PW91 predicts that SnHf₂SiO₈ [Pm, No. 6] has a hole mass (harmonic mean over directions) of 1.880 m_e. r2SCAN meta-GGA gives WTiO₅ [I4mm, No. 107] (cell parameters taken from HfWO₅) (remark: doubtful) a hole mass (harmonic mean over directions) of 1.526 m_e. DFT-LDA predicts that Rb3Sb2Cl9 [P321] (on the lattice of Cs3Sb2Cl9) has a hole mass (harmonic mean over directions) of 0.892 m_e. DFT (PBEsol) predicts that InNaTe₂ [I4/mcm, No. 140] has a hole mass (harmonic mean over directions) of 0.461 m_e. PBE+D3 gives Cd₃S₂Se [R3, No. 146] a hole mass (harmonic mean over directions) of 0.272 m_e. DFT-LDA predicts that AlB₃N₃As [Imm2, No. 44] has a hole mass (harmonic mean over directions) of 0.529 m_e. mBJ predicts that HgAgAsS₃ [Cc, No. 9] has a hole mass (harmonic mean over directions) of 1.193 m_e. r²SCAN+rVV10 gives TlGaS2 [P-6m2] a hole mass (harmonic mean over directions) of 0.344 m_e.